Calculated properties

crystal; symmetry; case; method; remark; effective mass of electrons [m_0]
Mg3PAs; Pmm2; -; r2SCAN+D3(BJ); -; 0.36
BaCaO6Zr2; Cmcm; -; DFT-PBE; -; 0.67
tetragonal Ruddlesden-Popper Sr3Hf2O7; I4/mmm; -; DFT-r2SCAN; -; 0.51
AgHgAsS3; Cc; -3% biaxial strain in the (001) plane; DFT-PBEsol; -; 0.81
Mg3STe2; I-4m2; -; DFT-PBE; -; 0.21
Bi2SeTe2; -; free-standing 2D crystal, isotropic in-plane strain of +0.75%; DFT-PBEsol; -; 0.09
cubic HfO3Sr; Pm-3m; -; SCAN; -; 0.49
ordered In0.5Ga0.5Se; P-6m2; ε_biax = -1.6% in the (0001) plane; GLLB-SC; -; 0.14
Be3CdO4; I-42m; -; r2SCAN+rVV10; -; 0.39
C7Si; P-43m; -; PBE+D3(BJ); -; 0.42
K2NbO6Ta; R3m; -; DFT-PBEsol; -; 0.46
S5SeSn2Zr; P3m1; -; DFT-r2SCAN; -; 0.64
NbReS4; -; free-standing 2D crystal, isotropic in-plane strain of +1.6%; DFT-r2SCAN; -; 1.09
trirutile MgO6Ta2; -; -; RPBE; doubtful: the k-points may have missed a band edge, or a crossing of bands; 1.69
SnGeO4; I41/a; -; DFT-PBE; -; 0.17
rutile HfO2; -; -; PBEsol+U; -; 0.73